Simulation summary

| crystal | case | functional | remark | result |
|---|---|---|---|---|
| Ca-Ti co-doped wurtzite AlN with 4.17% Ca and 4.17% Ti on the cation sites | stress-free, Al44Ca2Ti2N48 SQS supercell, one configuration, monodomain | r2SCAN+rVV10 | - | e33^clamped-ion -0.47 C/m2; internal-strain contribution to the piezoelectric constant e33 2.09 C/m2; clamped-ion C33 443 GPa |
| polar orthorhombic (Pca21) ZrO2 with Y on 12.5% of the cation sites and compensating vacancies on 3.12% of the O sites | (111) film at +2% biaxial strain, one quasi-random Zr28Y4O62 cell, single domain, axis 1 the long one and 3 along the polarization as counted from fluorite | r2SCAN+rVV10 | the polar phase is strongly distorted; a more distorted form of the stress-free polar phase is lower; functionals disagree widely | e33^clamped-ion 0.50 C/m2; internal-strain contribution to the piezoelectric constant e33 -0.57 C/m2 |